First-principles data

crystal, symmetry, system, functional, remark, result, expt.
CsCl-type TlI (110), "Pm-3m, cubic", 14.9 Å film, HSE06@PBE, -, theoretical band gap 2.36 eV, bulk TlI (Cmcm): band gap 2.8 eV
ferroelectric TaLiO3 (11-20), "R3c, rhombohedral", 10.3 Å film, DFT-PBEsol, -, electron affinity 3.33 eV, -
tetragonal AlCuCoTi, "P4mm, tetragonal", -, DFT-PBEsol, -, lowest optical phonon at the zone centre (negative if imaginary) 147.8 cm⁻¹, -
LaYHf2O7, Imma, "neutral Hf-on-La antisite, 44-atom cell, from the pure elements", DFT-r2SCAN, doubtful: it includes the strain energy of another functional's geometry, defect formation energy 3.05 eV, -
cubic InAu2Lu, "Fm-3m, cubic", "Al_In center, 25% Al", rSCAN, -, density of states within about 0.4 eV of the Fermi level 0.346 states/eV per atom, -
rhombohedral NbTaCN, "R3m, rhombohedral", "neutral N_i center, 28-atom cell, from the pure elements", DFT-PBEsol, -, defect formation energy 3.34 eV, -
trigonal ordered Ge0.75Sn0.25, "P3m1, trigonal", "As_Ge center (next to 1 Ge and 3 Sn), 1 in 27", SCAN, doubtful: it includes the strain energy of another functional's geometry, substitution energy 0.06 eV, -
tetragonal AgTh2 (101), "I4/mcm, tetragonal", 11.3 Å film, DFT-r2SCAN, -, work function 3.24 eV, -